When the solute Mo on the (111) surface of Cu in Fm-3m (unreconstructed, with the B step (close-packed, with a triangular microfacet), on the vicinal (332) surface with terraces 11.7 Å wide, one Mo per 7.6 Å of step, with Mo as an adatom on the terrace) is calculated with r2SCAN+rVV10 on rescaled PBEsol geometries (remark: relaxed with another moment than this method's; a lower electronic state may be missing), the local magnetic moment on Mo is 3.6 μB.